Calculated properties

P42/nmc tetragonal Hf0.5Zr0.5O2 containing 3.12% yttrium and 3.12% phosphorus on the metal sites (fully relaxed, single Hf15Zr15YPO64 SQS) was studied in DFT-HSE06 (remark: not checked against measurements), where its min(a_pc, b_pc, c_pc) equals 5.074 angstrom, its middle pseudocubic lattice parameter equals 5.078 angstrom and its long-axis lattice parameter of the pseudocubic cell equals 5.193 angstrom.

Within rev-vdW-DF2, the surface step SiH4* + F* → SiH3* + HF* on an Rh(111) slab carrying 11.9 preadsorbed F atoms per nm² (simulation cell of 1.01 nm² in the surface plane) (remark: this method missed its lab check on clean surfaces' barriers; an adsorbed state may be short-lived; a lower path, on which other bonds change too, may exist) is found to have a reverse activation barrier from the separately adsorbed products of 2.63 eV.

The etch step (*CH2)2(*O)SiF + HF(g) + NH3(g) → (*CH2)2SiF2 + *OH + NH3(g) (HF breaking the Si-O back bond, with NH3 as the proton's relay; CH2 in place of two of the site's O neighbours) on α-cristobalite SiO2(101) with 4.9 single silanols per nm² (1.63 nm² cell) was studied in rev-vdW-DF2//r2SCAN+rVV10 (remark: r2SCAN+rVV10 missed its lab check on barriers), where its ΔE‡ relative to the adsorbed reactants equals 1.66 eV, its transition-state energy minus the sum of the isolated reactant energies equals 0.18 eV and its E_a,rev (from adsorbed products) equals 0.61 eV.

Cleavage fracture on (101) planes in Al3Nb in #139 (D0₂₂ structure, separated between atomic planes 0.87 Å apart, Al outermost on both halves) was studied in DFT-r2SCAN (remark: r2SCAN probably overstates the clean faces' magnetism), where its unrelaxed separation energy at an opening displacement of 1.05 Å equals 2.382 J/m^2, its unrelaxed separation energy at an opening displacement of 1.4 Å equals 3.140 J/m^2, its unrelaxed separation energy at an opening displacement of 1.9 Å equals 3.848 J/m^2, its unrelaxed separation energy at an opening displacement of 2.6 Å equals 4.338 J/m^2, its unrelaxed separation energy at an opening displacement of 3.6 Å equals 4.595 J/m^2 and its rigid separation energy in the large-separation limit equals 4.704 J/m^2.

Within DFT-PBEsol, 2D NbOClI of NbOI2 type with alternating Cl–I bridge order and metal pairing across Cl (with no polar displacement, on the polar form's lattice) (remark: not checked against measurements) is found to have a relative energy vs. the polar state of 5.21 meV per 8-atom cell.

Vac(Hf)-W(Hf) in monoclinic HfO2 in #14 (charge -1, spin 1/2, about C1 symmetry, nucleus: O with 3 Hf at 2.05 to 2.15 Å, 2.57 Å from the atom with the most spin) was studied in DFT-HSE06 (remark: this charge is never the stable one), where its isotropic hyperfine parameter a for ¹⁷O equals -13.7 MHz, its anisotropic ¹⁷O hyperfine coupling constant b (A∥ = a + 2b) equals -11.1 MHz, its ¹⁷O quadrupolar coupling constant C_Q equals -0.94 MHz, its nuclear quadrupole coupling asymmetry η equals 0.76, its Voronoi spin population of the atom equals 0.062 electrons and its s contribution to the site's PAW-sphere spin magnetisation equals 0.002 electrons.

Within DFT-HSE06, the point defect Pd(i) in sphalerite SeZn (remark: a lower state may be missing; less sure for a partly filled d or f shell; the host's gap may be too narrow; this method missed its lab check) is found to have a (+1/0) defect level above the top of the valence band of 0.83 eV and a donor ionization energy (+1/0) of 1.59 eV.

Within r2SCAN+rVV10, the initially bare (100) surface of NbN after replacing 5.2 N per nm² with 3 Cl each (lateral cell area of 0.78 nm²) (remark: a rebuilt layer, which a real surface needn't reach; the slab may be too thin) is found to have a ⟨q_Bader⟩, added Cl, CN_Nb = 2 of -0.59 e and a d_Cl-Nb (avg.), added Cl bound to 2 Nb of 2.462 angstrom.

Within HSE06 on r2SCAN+rVV10 geometries, P21/c ZrO2 with 3.12% of the cations replaced by Ba and 6.25% by Nb (fully relaxed, single Zr29Nb2BaO64 SQS) (remark: not checked against measurements) is found to have a highest occupied electronic level measured from that of the polar Pca2_1 structure, with energies lined up at the anions of 0.06 eV and a conduction band minimum relative to that of the polar Pca21 phase (aligned at the anions) of 0.02 eV.

Within DFT-PBEsol, Sr-doped monoclinic Hf0.5Zr0.5O2 (P21/c) with Sr on 3.12% of cation sites and charge-compensating vacancies on 1.56% of O sites (in-plane cell vectors of the polar phase's (001) plane scaled by 0% biaxial strain, own orientation of lowest energy, one special quasi-random Zr16Hf15SrO63 cell) (remark: not checked against measurements) is found to have a ΔE relative to the polar Pca2_1 film of -36.3 meV per formula unit.

Within binary-encounter-Bethe (BEB) theory on G0W0 levels//ωB97X-D3(BJ), gaseous AlO(OH) (name: hydroxooxoaluminium) (remark: not checked against measurements) is found to have a total electron ionization cross section at 100 eV of 6.78 Å², a total electron ionization cross section at 200 eV of 5.56 Å², a total electron ionization cross section at 500 eV of 3.35 Å² and a total electron ionization cross section at 1000 eV of 2.05 Å².

Si(B)-O(N) in BN in #216 (most stable geometry for each charge state) was studied in DD-r2SCAN (remark: the pair may not be bound; not checked against measurements), where its relaxation volume in charge state +2 with the Fermi level at the valence band maximum equals 7.6 Å3, its defect relaxation volume in charge state +2 at E_F = E_CBM equals 8.8 Å3, its dE_f/dε_∥ ((001) biaxial strain, tension positive, charge state +2, E_F = E_VBM) equals -306 meV/%, its dE_f/dε for uniaxial stress ∥ [110] (ε > 0 in tension, q = +2, E_F = E_VBM, min. over orientations) equals -169 meV/% and its max ∂E_form/∂ε for [110] uniaxial stress, tension positive, maximum taken over orientations, charge state q = +2, ε_F = VBM equals -140 meV/%.